With ωB97M(2)//PBE0-D3(BJ), we obtain for the gas-phase reaction RhHF2 → RhF + HF (remark: not checked against measurements; spin-orbit coupling is treated only roughly; the program warned about an electronic state) a ΔrH(298 K) of 75.6 kJ mol⁻¹.
With PBE0-D3(BJ), we obtain for the gas-phase reaction Zn(NMe2)2 → ZnH(NMe2) + MeN=CH2 (remark: not checked against measurements) a ΔrH(298 K) of 102.3 kJ mol⁻¹ and a ΔS_rxn at 298 K and 1 bar of 167 J/(mol K).
With r²SCAN-D4//PBE0-D3(BJ), we obtain for the gas-phase reaction PdCp(allyl) + H2 → Pd(allyl)H + CpH (remark: not checked against measurements) a ΔrH(298 K) of 139.1 kJ mol⁻¹.
With ωB97M-V//PBE0-D3(BJ), we obtain for the gas-phase reaction AsH2(OEt) → AsH3 + MeCHO (remark: not checked against measurements) a ΔrH(298 K) of 40.6 kJ mol⁻¹, a Δ_rG (298 K, 1 bar) of -7 kJ mol⁻¹, a Δ_rG (500 K, 1 bar) of -40 kJ mol⁻¹ and a Δ_rG (700 K, 1 bar) of -72 kJ mol⁻¹.
Calculations on the gas-phase reaction SeH(NiPr2) → Se + HNiPr2 with CCSD(T)//PBE0-D3(BJ) (remark: not checked against measurements) yield a ΔrH(298 K) of 111.0 kJ mol⁻¹.
Calculations on the gas-phase reaction Hf(CH3)2Cp2 + cyclo[OSiH2OSiH2OSiH2OSiH2] → Hf(OSiH2OSiH2OSiH2OSiH2CH3)(CH3)Cp2 (second reactant: a molecular model of a siloxane ring of four Si; surface modeled: silica) with PBE0-D3(BJ)//ωB97X-D3(BJ) (remark: not checked against measurements) yield a reaction enthalpy ΔH_r (298 K) of -100.1 kJ mol⁻¹.
Calculations on the gas-phase reaction ZrCl3(NMe2) → ZrHCl3 + MeN=CH2 with ωB97M-V//PBE0-D3(BJ) (remark: not checked against measurements) yield a ΔrH(298 K) of 229.8 kJ mol⁻¹, a Δ_rG (298 K, 1 bar) of 182 kJ mol⁻¹, a Δ_rG (500 K, 1 bar) of 147 kJ mol⁻¹ and a Δ_rG (700 K, 1 bar) of 113 kJ mol⁻¹.
With r²SCAN-D4//ωB97X-D3(BJ), we obtain for the gas-phase reaction SiH2Cl2 + CH3CH(CH3)OH → SiH2ClOCH(CH3)2 + HCl a reaction enthalpy ΔH_r (298 K) of -16.1 kJ mol⁻¹.
With r²SCAN-D4//PBE0-D3(BJ), we obtain for the gas-phase reaction SnCl3(StBu) → SnCl3(SH) + Me2C=CH2 (remark: not checked against measurements) a ΔrH(298 K) of 83.7 kJ mol⁻¹.
With PBE0-D3(BJ), we obtain for the gas-phase reaction WF6 + NH3 → WF5(NH2) + HF (remark: not checked against measurements) a ΔrH(298 K) of 40.1 kJ mol⁻¹ and a ΔS_rxn at 298 K and 1 bar of 15 J/(mol K).
Calculations on the gas-phase reaction NbCl5 + HF → NbFCl4 + HCl with CCSD(T)//PBE0-D3(BJ) (remark: not checked against measurements) yield a ΔrH(298 K) of -21.3 kJ mol⁻¹.
Calculations on the gas-phase reaction HMe-amd → CH3NC(CH3)NH + CH3 (HMe-amd: N,N'-dimethylacetamidine) with rev-vdW-DF2//PBE0-D3(BJ) (remark: not checked against measurements) yield a heat of reaction, ΔH, at 298 K of 325.7 kJ mol⁻¹.